First-principles data

## bare amorphous InGaZnO4, In atom (bonded to 2 C and N, and to O of the surface) of intact adsorbed (3-dimethylaminopropyl)dimethylindium, coverage 0.86 per nm²
r²SCAN ΔSCF on r²SCAN+rVV10 geometries results
remark: its lab check passed, but had no case like this; one small patch, and a learned potential made the glass; partly dissociated, with a bond stretched by over 18%; at best metastable, as a reacted form is lower
core-level In 3d5/2 binding-energy shift (relative to the substrate's own line): 0.42 eV
initial-state part of the In 3d5/2 shift (relative to the substrate's own line): 0.33 eV
final-state (screening) part of the In 3d5/2 shift (relative to the substrate's own line): 0.09 eV

## hydroxylated bixbyite In2O3(111) surface with 3.4 bridging OH groups per nm², surface In atom (bonded to 5 O, and to O of the adsorbate; 1.7 Å below the adsorbate-free surface's top heavy atom; one of 3 alike) beside the adsorbed product of the step OH* + MeSO3H → O3SMe* + H2O, areal coverage of 0.56 per square nanometer
HSE06 ΔSCF on r²SCAN+rVV10 geometries results
remark: its lab check passed, but had no case like this; the product may have lower forms
core-level In 3d5/2 binding-energy shift (relative to the substrate's own line): 0.38 eV